formula, space group, system, functional, result, observed
O₃SbSr, No. 12, -, mBJ, onset of strong absorption (10 per μm) 2.408 eV; reflectance at 589 nm 20.54 %; refractive index at 589 nm 2.658; extinction coefficient at 589 nm 0.004; refractive index at 193 nm 1.987; extinction coefficient at 193 nm 0.484, -
In4AlP4Sb, Imm2, at 4 GPa, DFT-HSE06, onset of strong absorption (10 per μm) 2.749 eV; reflectance at 589 nm 29.83 %; refractive index at 589 nm 3.396; extinction coefficient at 193 nm 2.807, -
cubic BaO₃Ti, -, -, DFT-PBEsol, onset of strong absorption (10 per μm) 2.581 eV; reflectance at 589 nm 23.76 %; refractive index at 589 nm 2.893; extinction coefficient at 589 nm 0.155; refractive index at 193 nm 2.225; extinction coefficient at 193 nm 0.726, "refractive index 2.4 (cubic, single crystal, approximate, above Curie point, interferometry)"
CdGeMg₂O₄, No. 25, with the lattice vectors of CdSnMg₂O₄, r2SCAN+rVV10, onset of strong absorption (10 per μm) 1.899 eV; reflectance at 589 nm 20.10 %; refractive index at 589 nm 2.482; extinction coefficient at 589 nm 0.548; refractive index at 193 nm 1.927; extinction coefficient at 193 nm 0.997, -
NaGaAsH, P63mc, -, DFT-HSE06, onset of strong absorption (10 per μm) 2.867 eV; reflectance at 589 nm 24.27 %; refractive index at 589 nm 2.942; extinction coefficient at 589 nm 0.002; refractive index at 193 nm 1.962; extinction coefficient at 193 nm 1.787, -
Ge₂SSn₂Te₃, No. 99, -, v2-sregTM, onset of strong absorption (10 per μm) 0.799 eV; reflectance at 589 nm 64.89 %; refractive index at 589 nm 3.825; refractive index at 193 nm 1.107; extinction coefficient at 193 nm 2.020, -
Al₃As₃InP, No. 38, -, WC, onset of strong absorption (10 per μm) 2.331 eV; reflectance at 589 nm 35.42 %; refractive index at 589 nm 3.920; extinction coefficient at 589 nm 0.273; refractive index at 193 nm 1.120; extinction coefficient at 193 nm 2.547, -
GeO₈SiTi₂, No. 119, -, DFT-HSE06, onset of strong absorption (10 per μm) 4.798 eV; reflectance at 589 nm 13.37 %; refractive index at 589 nm 2.153; extinction coefficient at 589 nm 0.000; refractive index at 193 nm 2.561; extinction coefficient at 193 nm 1.306, -